{"formula": "tetragonal CuZrSiAs", "sg": "P4/nmm", "case": "r2SCAN structure", "xc": "r²SCAN + Boltzmann transport with a constant mean free path", "remark": "this method missed its lab check; the bands' parts of the mean Hall coefficient nearly cancel, so unequal scattering could change even its sign; so anisotropic that a polycrystal's value can lie far from the mean", "apparent carrier density from the size of the mean Hall coefficient at 295 K [×10²² cm⁻³]": 0.927, "Hall mobility at 295 K per nm of mean free path [cm²/(V s)]": 2.16}
{"formula": "MoPt2-type Ni2V", "case": "r2SCAN structure, axes a < b < c", "xc": "r²SCAN + Boltzmann transport with a constant mean free path", "remark": "this method missed its lab check; so anisotropic that a polycrystal's value can lie far from the mean", "apparent carrier density from the size of the mean Hall coefficient at 295 K [×10²² cm⁻³]": 17.6, "Hall mobility at 295 K per nm of mean free path [cm²/(V s)]": 0.520}
{"formula": "Na2Li5Sn4", "sg": "R-3m", "case": "r2SCAN structure", "xc": "r²SCAN + SOC + Boltzmann transport with a constant mean free path", "remark": "the same calculation in r2SCAN missed its lab check; so anisotropic that a polycrystal's value can lie far from the mean; numerically unsure, as it hardly conducts in one direction", "apparent carrier density from the size of the mean Hall coefficient at 295 K [×10²² cm⁻³]": 2.64}
{"formula": "LaIr3Ge2", "sg": "P6/mmm", "case": "r2SCAN structure", "xc": "PBEsol + Boltzmann transport with a constant mean free path", "remark": "the same calculation in r2SCAN missed its lab check; so anisotropic that a polycrystal's value can lie far from the mean", "apparent carrier density from the size of the mean Hall coefficient at 295 K [×10²² cm⁻³]": 2.94, "Hall mobility at 295 K per nm of mean free path [cm²/(V s)]": 1.31}
{"formula": "orthorhombic Ni13Lu4C4", "sg": "Cmmm", "case": "r2SCAN structure, axes c < a < b", "xc": "HSE06 + Boltzmann transport with a constant mean free path", "remark": "the same calculation in r2SCAN missed its lab check", "apparent carrier density from the size of the mean Hall coefficient at 295 K [×10²² cm⁻³]": 11.4, "Hall mobility at 295 K per nm of mean free path [cm²/(V s)]": 0.201}
{"formula": "D022 Al3Ti", "sg": "I4/mmm", "case": "r2SCAN structure", "xc": "HSE06 + Boltzmann transport with a constant mean free path", "remark": "the same calculation in r2SCAN missed its lab check", "apparent carrier density from the size of the mean Hall coefficient at 295 K [×10²² cm⁻³]": 2.77, "Hall mobility at 295 K per nm of mean free path [cm²/(V s)]": 1.56}
{"formula": "tetragonal Hg2Sr3", "sg": "P4/mbm", "case": "r2SCAN structure", "xc": "HSE06 + Boltzmann transport with a constant mean free path", "remark": "the same calculation in r2SCAN missed its lab check; a lower, magnetic state may exist; the mean Hall coefficient's sign depends on the scattering that is assumed", "apparent carrier density from the size of the mean Hall coefficient at 295 K [×10²² cm⁻³]": 3.31, "Hall mobility at 295 K per nm of mean free path [cm²/(V s)]": 0.835}
{"formula": "bcc Hg", "case": "r2SCAN structure", "xc": "LAK + Boltzmann transport with a constant mean free path", "remark": "the same calculation in r2SCAN missed its lab check; the lattice has imaginary phonons at 295 K in one or more functionals", "apparent carrier density from the size of the mean Hall coefficient at 295 K [×10²² cm⁻³]": 0.613, "Hall mobility at 295 K per nm of mean free path [cm²/(V s)]": 3.64}
{"formula": "hexagonal InPtLu", "sg": "P-62m", "case": "r2SCAN structure", "xc": "r²SCAN + SOC + Boltzmann transport with a constant mean free path", "remark": "the same calculation in r2SCAN missed its lab check; so anisotropic that a polycrystal's value can lie far from the mean", "apparent carrier density from the size of the mean Hall coefficient at 295 K [×10²² cm⁻³]": 2.01, "Hall mobility at 295 K per nm of mean free path [cm²/(V s)]": 1.78}
{"formula": "hexagonal AlZnY", "sg": "P6_3/mmc", "case": "r2SCAN structure", "xc": "HSE06 + Boltzmann transport with a constant mean free path", "remark": "the same calculation in r2SCAN missed its lab check", "apparent carrier density from the size of the mean Hall coefficient at 295 K [×10²² cm⁻³]": 2.70, "Hall mobility at 295 K per nm of mean free path [cm²/(V s)]": 1.38}
{"formula": "tetragonal SnAuCu", "sg": "I4/mmm", "case": "r2SCAN structure", "xc": "HSE06 + Boltzmann transport with a constant mean free path", "remark": "the same calculation in r2SCAN missed its lab check", "apparent carrier density from the size of the mean Hall coefficient at 295 K [×10²² cm⁻³]": 12.1, "Hall mobility at 295 K per nm of mean free path [cm²/(V s)]": 0.481}
{"formula": "ZrAs", "sg": "Fm-3m", "case": "r2SCAN structure", "xc": "LAK + Boltzmann transport with a constant mean free path", "remark": "the same calculation in r2SCAN missed its lab check; the lattice has imaginary phonons at 295 K in one or more functionals", "apparent carrier density from the size of the mean Hall coefficient at 295 K [×10²² cm⁻³]": 3.14, "Hall mobility at 295 K per nm of mean free path [cm²/(V s)]": 1.93}
{"formula": "orthorhombic CdPtCa", "sg": "Pnma", "case": "r2SCAN structure, axes b < a < c", "xc": "PBEsol + Boltzmann transport with a constant mean free path", "remark": "the same calculation in r2SCAN missed its lab check", "apparent carrier density from the size of the mean Hall coefficient at 295 K [×10²² cm⁻³]": 4.24, "Hall mobility at 295 K per nm of mean free path [cm²/(V s)]": 0.843}
{"formula": "MgZn2-type Mg2Ba", "case": "r2SCAN structure", "xc": "r²SCAN + Boltzmann transport with a constant mean free path", "remark": "this method missed its lab check; so anisotropic that a polycrystal's value can lie far from the mean", "apparent carrier density from the size of the mean Hall coefficient at 295 K [×10²² cm⁻³]": 0.945, "Hall mobility at 295 K per nm of mean free path [cm²/(V s)]": 2.83}
{"formula": "hexagonal Re2C", "sg": "P6_3/mmc", "case": "r2SCAN structure", "xc": "PBEsol + Boltzmann transport with a constant mean free path", "remark": "the same calculation in r2SCAN missed its lab check; so anisotropic that a polycrystal's value can lie far from the mean", "apparent carrier density from the size of the mean Hall coefficient at 295 K [×10²² cm⁻³]": 21.9, "Hall mobility at 295 K per nm of mean free path [cm²/(V s)]": 0.262}
{"formula": "orthorhombic RhTaP", "sg": "Pnma", "case": "r2SCAN structure, axes b < a < c", "xc": "PBEsol + Boltzmann transport with a constant mean free path", "remark": "the same calculation in r2SCAN missed its lab check", "apparent carrier density from the size of the mean Hall coefficient at 295 K [×10²² cm⁻³]": 2.01, "Hall mobility at 295 K per nm of mean free path [cm²/(V s)]": 2.01}
{"formula": "orthorhombic RuTaTe4", "sg": "Pmn2_1", "case": "r2SCAN structure, axes a < b < c", "xc": "LAK + Boltzmann transport with a constant mean free path", "remark": "the same calculation in r2SCAN missed its lab check; without dispersion, so weakly bound layers or chains may lie too far apart; so anisotropic that a polycrystal's value can lie far from the mean", "apparent carrier density from the size of the mean Hall coefficient at 295 K [×10²² cm⁻³]": 0.393, "Hall mobility at 295 K per nm of mean free path [cm²/(V s)]": 3.19}
{"formula": "C14 Al2Hf", "sg": "P6_3/mmc", "case": "r2SCAN structure", "xc": "r²SCAN + Boltzmann transport with a constant mean free path", "remark": "this method missed its lab check; the bands' parts of the mean Hall coefficient nearly cancel, so unequal scattering could change even its sign", "apparent carrier density from the size of the mean Hall coefficient at 295 K [×10²² cm⁻³]": 0.766, "Hall mobility at 295 K per nm of mean free path [cm²/(V s)]": 2.06}
{"formula": "Ti5Al2C3", "sg": "R-3m", "case": "r2SCAN structure", "xc": "r²SCAN + Boltzmann transport with a constant mean free path", "remark": "this method missed its lab check; the bands' parts of the mean Hall coefficient nearly cancel, so unequal scattering could change even its sign; so anisotropic that a polycrystal's value can lie far from the mean", "apparent carrier density from the size of the mean Hall coefficient at 295 K [×10²² cm⁻³]": 4.62, "Hall mobility at 295 K per nm of mean free path [cm²/(V s)]": 0.714}
{"formula": "orthorhombic NiW3B3", "sg": "Cmcm", "case": "r2SCAN structure, axes a < b < c", "xc": "LAK + Boltzmann transport with a constant mean free path", "remark": "the same calculation in r2SCAN missed its lab check", "apparent carrier density from the size of the mean Hall coefficient at 295 K [×10²² cm⁻³]": 2.46, "Hall mobility at 295 K per nm of mean free path [cm²/(V s)]": 1.73}
{"formula": "D019 MoRh3", "sg": "P63/mmc", "case": "r2SCAN structure", "xc": "LAK + Boltzmann transport with a constant mean free path", "remark": "the same calculation in r2SCAN missed its lab check", "apparent carrier density from the size of the mean Hall coefficient at 295 K [×10²² cm⁻³]": 6.61, "Hall mobility at 295 K per nm of mean free path [cm²/(V s)]": 1.05}
{"formula": "orthorhombic NiLu", "sg": "Pnma", "case": "r2SCAN structure, axes b < c < a", "xc": "r²SCAN + SOC + Boltzmann transport with a constant mean free path", "remark": "the same calculation in r2SCAN missed its lab check; so anisotropic that a polycrystal's value can lie far from the mean", "apparent carrier density from the size of the mean Hall coefficient at 295 K [×10²² cm⁻³]": 27.5, "Hall mobility at 295 K per nm of mean free path [cm²/(V s)]": 0.157}
{"formula": "orthorhombic RuYSi", "sg": "Pnma", "case": "r2SCAN structure, axes b < a < c", "xc": "r²SCAN + Boltzmann transport with a constant mean free path", "remark": "this method missed its lab check; so anisotropic that a polycrystal's value can lie far from the mean", "apparent carrier density from the size of the mean Hall coefficient at 295 K [×10²² cm⁻³]": 0.977, "Hall mobility at 295 K per nm of mean free path [cm²/(V s)]": 3.81}
{"formula": "hexagonal Mo5Ge3C", "sg": "P6_3/mcm", "case": "r2SCAN structure", "xc": "PBEsol + Boltzmann transport with a constant mean free path", "remark": "the same calculation in r2SCAN missed its lab check; so anisotropic that a polycrystal's value can lie far from the mean", "apparent carrier density from the size of the mean Hall coefficient at 295 K [×10²² cm⁻³]": 4.39, "Hall mobility at 295 K per nm of mean free path [cm²/(V s)]": 0.944}
{"formula": "NaTl-type GaLi", "case": "r2SCAN structure", "xc": "r²SCAN + SOC + Boltzmann transport with a constant mean free path", "remark": "the same calculation in r2SCAN missed its lab check; may not be converged", "apparent carrier density from the size of the mean Hall coefficient at 295 K [×10²² cm⁻³]": 0.956, "Hall mobility at 295 K per nm of mean free path [cm²/(V s)]": 0.818}
{"formula": "ZrOsGe", "sg": "P-62m", "case": "r2SCAN structure", "xc": "HSE06 + Boltzmann transport with a constant mean free path", "remark": "the same calculation in r2SCAN missed its lab check; so anisotropic that a polycrystal's value can lie far from the mean", "apparent carrier density from the size of the mean Hall coefficient at 295 K [×10²² cm⁻³]": 0.836, "Hall mobility at 295 K per nm of mean free path [cm²/(V s)]": 4.59}
{"formula": "ScGe2", "sg": "Cmcm", "case": "r2SCAN structure, axes c < a < b", "xc": "LAK + Boltzmann transport with a constant mean free path", "remark": "the same calculation in r2SCAN missed its lab check; so anisotropic that a polycrystal's value can lie far from the mean", "apparent carrier density from the size of the mean Hall coefficient at 295 K [×10²² cm⁻³]": 2.95, "Hall mobility at 295 K per nm of mean free path [cm²/(V s)]": 1.64}
{"formula": "cubic InHfCu2", "sg": "Fm-3m", "case": "r2SCAN structure", "xc": "LAK + Boltzmann transport with a constant mean free path", "remark": "the same calculation in r2SCAN missed its lab check", "apparent carrier density from the size of the mean Hall coefficient at 295 K [×10²² cm⁻³]": 2.50, "Hall mobility at 295 K per nm of mean free path [cm²/(V s)]": 1.98}
{"formula": "tetragonal Sn2Cu2La", "sg": "P4/nmm", "case": "r2SCAN structure", "xc": "LAK + Boltzmann transport with a constant mean free path", "remark": "the same calculation in r2SCAN missed its lab check", "apparent carrier density from the size of the mean Hall coefficient at 295 K [×10²² cm⁻³]": 1.55, "Hall mobility at 295 K per nm of mean free path [cm²/(V s)]": 2.32}
{"formula": "NiZnSb", "sg": "F-43m", "case": "r2SCAN structure", "xc": "r²SCAN + Boltzmann transport with a constant mean free path", "remark": "this method missed its lab check", "apparent carrier density from the size of the mean Hall coefficient at 295 K [×10²² cm⁻³]": 3.31, "Hall mobility at 295 K per nm of mean free path [cm²/(V s)]": 1.91}
{"formula": "Lu3Ge4", "sg": "Cmcm", "case": "r2SCAN structure, axes a < b < c", "xc": "PBEsol + Boltzmann transport with a constant mean free path", "remark": "the same calculation in r2SCAN missed its lab check", "apparent carrier density from the size of the mean Hall coefficient at 295 K [×10²² cm⁻³]": 1.18, "Hall mobility at 295 K per nm of mean free path [cm²/(V s)]": 2.04}
{"formula": "cubic Li", "sg": "Fm-3m", "case": "r2SCAN structure", "xc": "r²SCAN + Boltzmann transport with a constant mean free path", "remark": "this method missed its lab check", "apparent carrier density from the size of the mean Hall coefficient at 295 K [×10²² cm⁻³]": 5.09, "Hall mobility at 295 K per nm of mean free path [cm²/(V s)]": 1.27}